Simulation summary

Formula	Space group	Case	Method	Result
diopside (CaMgSi2O6)	C2/c	-	DFT-r2SCAN	magnetic moment 0.00 μB per atom
orthorhombic Hg(IO<sub>3</sub>)<sub>2</sub>	Pca2<sub>1</sub>	-	an optimally tuned hybrid with spin-orbit coupling	computed band gap 4.40 eV
NaTaO3	R3c	-	r2SCAN, of the electrons alone, at long wavelengths	birefringence 0.005; refractive index 2.146
monoclinic MnCrVO<sub>6</sub>	P2<sub>1</sub>	-	r2SCAN+U	largest atomic moment 2.53 μB; magnetisation 0.00 T; lead of parallel spins over the best other order -16 meV per magnetic atom
cubic Li<sub>3</sub>AgTa<sub>2</sub>Nb<sub>2</sub>O<sub>12</sub>	Pn-3	-	DFT-HSE06	magnetic moment 0.00 μB per atom
monoclinic Ca<sub>2</sub>(O<sub>2</sub>)F<sub>2</sub> (001) surface	C2/m	-	r2SCAN+rVV10	surface energy 0.64 J/m²
hexagonal Mg<sub>2</sub>Ge<sub>3</sub>O<sub>8</sub>	P6<sub>3</sub>mc	-	DFT-r2SCAN	formation energy -2.17 eV per atom
Li2Sn2Te3	R-3m	-	r2SCAN+rVV10	bulk modulus 39 GPa
trigonal Hf<sub>3</sub>RuOs<sub>2</sub>	P-3m1	-	phonons alone in PBEsol, at 300 K	mean free path of electrons at 300 K 59.0 nm
orthorhombic AlSbO<sub>4</sub>	Cmm2	-	DFT-r2SCAN	shear modulus 130 GPa; Young's modulus 327 GPa
MgSbSe2Cl	P21/m	-	HSE06+D3	magnetic moment 0.00 μB per atom
rock-salt ZnS	-	wavelength: 193	DFT-HSE06	refractive index at 193 nm on HSE06's bands 2.02; birefringence at 193 nm on HSE06's bands 0.000
tetragonal Ag2MgSiTe4	I-4, no. 82	temperature: 300	DFT-r2SCAN	lattice thermal conductivity along c at 300 K by the Boltzmann equation in r2SCAN 0.98 W/(m K)
Y3AgCuAuTe6	P3	-	DFT-r2SCAN	shear modulus 18 GPa; Young's modulus 48 GPa
orthorhombic MnGe<sub>7</sub>O<sub>16</sub>	Cmmm	-	DFT-HSE06	formation energy -1.69 eV per atom
orthorhombic Be<sub>2</sub>Ga<sub>2</sub>O<sub>5</sub>	Ima2	-	DFT-r2SCAN	volume 8.7 Å³ per atom